Computed values

crystal	system	theory	remark	highest local vibrational mode frequency of the defect (harmonic, frozen host) [1/cm]	Bader charge of that F [e]
fluorine incorporated in place of oxygen in the amorphous InGaZnO4 network	defect charge +1, fluoride anion with In–F bonds of 2.07 Å, 2.20 Å and 2.42 Å	DFT-r2SCAN	a learned potential made the glass	484	-0.80
F on O's site in amorphous In-Ga oxide (In:Ga = 3:1)	charge +1, as a fluoride ion, with F bonded to In at 2.20 Å, In at 2.23 Å, In at 2.34 Å	DFT-r2SCAN	a learned potential made the glass	380	-0.80